First-principles data

Compound & System & Functional & Remark & Result \\
\hline
a-SiO$_2$ (4.1 OH/nm²) & reaction O-H* + Ru(EtCp)2 → O-Ru(EtCp)* + EtCpH (Ru(EtCp)2 = bis(ethylcyclopentadienyl)ruthenium) at a full inhibitor layer of 1,3-dimethylimidazol-2-ylidene (bound by IMe + H* → C5H9N2*; 0.7 per nm²), supercell area 1.45 nm², p$_{gas}$ = 10 Pa & transition-state theory on rev-vdW-DF2//r2SCAN+rVV10 & not checked against measurements; one patch of a glass that a learned potential made; the product can fall back, so it assumes a further step that takes 1 s; the slab has a lower form; with estimated vibrations & base-10 logarithm of the per-site net rate in s⁻¹ at 150 °C, assuming no competing reactions -17.8; base-10 logarithm of the per-site net rate in s⁻¹ at 250 °C, assuming no competing reactions -14.1; base-10 logarithm of the per-site net rate in s⁻¹ at 350 °C, assuming no competing reactions -12.2 \\
amorphous HfO2 with 6.7 OH per nm² & reaction O-H* + ZrCl4 → O-ZrCl3* + HCl at a full inhibitor layer of butanethiol (bound by BuSH + OH* → C4H9S* + H2O; 3.3 per nm²), less one molecule per cell,, 1.19 nm² cell, gas at 10 Pa & transition-state theory on r2SCAN+rVV10 & not checked against measurements; an unconfirmed saddle; one patch of a glass that a learned potential made; the separated products may be too high; with estimated vibrations & base-10 logarithm of the per-site net rate in s⁻¹ at 150 °C, assuming no competing reactions 1.0; base-10 logarithm of the per-site net rate in s⁻¹ at 250 °C, assuming no competing reactions 3.5; base-10 logarithm of the per-site net rate in s⁻¹ at 350 °C, assuming no competing reactions 3.7 \\
bare ruthenium(0001) & reaction C7H18NSi* + H2 → SiMe3(NEt2) + H* at a full inhibitor layer of (diethylamino)trimethylsilane (bound by SiMe3(NEt2) → SiC7H18N* + ½ H2; 1.9 per nm²), supercell area 1.57 nm², p$_{gas}$ = 10 Pa & transition-state theory on rev-vdW-DF2//r2SCAN+rVV10 & r2SCAN+rVV10 missed its lab check on layers' densities and losses; includes a rearrangement of the surface; other bonds change too; the adsorbed molecule has a nearly broken bond; the loss may only thin the layer; the saddle covers only part of the step & base-10 logarithm of the per-site net rate in s⁻¹ at 150 °C, assuming no competing reactions 2.3; base-10 logarithm of the per-site net rate in s⁻¹ at 250 °C, assuming no competing reactions 2.6; base-10 logarithm of the per-site net rate in s⁻¹ at 350 °C, assuming no competing reactions 2.7; base-10 logarithm of the per-site net rate in s⁻¹ at 450 °C, assuming no competing reactions 2.8 \\
bare tungsten(110) & reaction Al(iBu)3 → Al(iBu)2* + iBu* (Al(iBu)3 = triisobutylaluminium) at a full inhibitor layer of butanethiol (bound by BuSH → C4H9S* + ½ H2; 6.1 per nm²), less one molecule per cell,, supercell area 1.48 nm², p$_{gas}$ = 10 Pa & transition-state theory on rev-vdW-DF2//r2SCAN+rVV10 & not checked against measurements; from a constrained structure, not a true saddle; the final products' energy is unknown; the inhibitors move aside, over an unknown barrier; the reference layer relaxed to a lower form; with estimated vibrations & base-10 logarithm of the per-site net rate in s⁻¹ at 150 °C, assuming no competing reactions -75.4; base-10 logarithm of the per-site net rate in s⁻¹ at 250 °C, assuming no competing reactions -61.7; base-10 logarithm of the per-site net rate in s⁻¹ at 350 °C, assuming no competing reactions -52.4 \\
clean TiN(100) & reaction RuO4 → RuO3* + O* at a full inhibitor layer of 3-hexyne (bound by hexyne → C6H9* + ½ H2; 2.8 per nm²), less one molecule per cell,, supercell area 1.78 nm², p$_{gas}$ = 10 Pa & transition-state theory on optB88-vdW//r2SCAN+rVV10 & not checked against measurements; from a constrained structure, not a true saddle; its electronic state is in doubt; no saddle was found; other bonds change too; with estimated vibrations & base-10 logarithm of the per-site net rate in s⁻¹ at 150 °C, assuming no competing reactions 4.3; base-10 logarithm of the per-site net rate in s⁻¹ at 250 °C, assuming no competing reactions 4.3; base-10 logarithm of the per-site net rate in s⁻¹ at 350 °C, assuming no competing reactions 4.2 \\
bare copper(111) & reaction Cu(hfac)2 → Cu(hfac)* + hfac* (Cu(hfac)2 = bis(hexafluoroacetylacetonato)copper) at a full inhibitor layer of butanethiol (bound by BuSH → C4H9S* + ½ H2; 6.1 per nm²), supercell area 1.48 nm², p$_{gas}$ = 10 Pa & transition-state theory on optB88-vdW//r2SCAN+rVV10 & not checked against measurements; a surface atom is drawn up, over an unknown barrier; from a constrained structure, not a true saddle; the product can fall back, so it assumes a further step that takes 1 s; with estimated vibrations & base-10 logarithm of the per-site net rate in s⁻¹ at 150 °C, assuming no competing reactions -19.1; base-10 logarithm of the per-site net rate in s⁻¹ at 250 °C, assuming no competing reactions -16.6; base-10 logarithm of the per-site net rate in s⁻¹ at 350 °C, assuming no competing reactions -16.2 \\